Simulation summary

crystal, case, functional, remark, result
the aqueous equilibrium [Cd(H2O)7]²⁺ + C6H5N3 ⇌ [Cd(C6H5N3)(H2O)5]²⁺ + 2 H2O, "ligand, in any protonation state: benzotriazole", ωB97M-V/SMD//B3LYP-D4 with 12 explicit outer waters, this method missed its lab check; the method's mean absolute error on like measurements is 1.8 log units, log10 of the association constant at 25 °C 2.2; standard molar Gibbs energy of reaction at 25 °C -12.3 kJ mol⁻¹
ligand substitution [Zn(H₂O)₆]²⁺ + CH₂N₅⁻ ⇄ [Zn(CH₂N₅)(H₂O)₅]⁺ + H₂O in aqueous medium, "ligand, in any protonation state: 5-aminotetrazolate", PBE0-D3(BJ)/SMD//B3LYP-D4 with 12 explicit outer waters, the same calculation in ωB97M-V/SMD missed its lab check; the method's mean absolute error on like measurements is 2.2 log units, log10 of the association constant at 25 °C 1.8
the aqueous equilibrium [Sc(HO2)(H2O)5]²⁺ + HO2⁻ ⇌ [Sc(HO2)2(H2O)4]⁺ + H2O, "ligand, in any protonation state: peroxide", DLPNO-CCSD(T)/CBS//B3LYP-D4 plus ωB97M-V/SMD solvation with no outer waters, the same calculation in ωB97M-V/SMD missed its lab check; the method's mean absolute error on like measurements is 9.5 log units, log10 of the association constant at 25 °C 15.8
the aqueous equilibrium [Co(H2O)6]²⁺ + C3H2O4²⁻ ⇌ [Co(C3H2O4)(H2O)4] + 2 H2O, "ligand, in any protonation state: malonate", r2SCAN-D4/SMD//B3LYP-D4 with no outer waters, the same calculation in ωB97M-V/SMD missed its lab check; the method's mean absolute error on like measurements is 8.8 log units, log10 of the association constant at 25 °C 13.6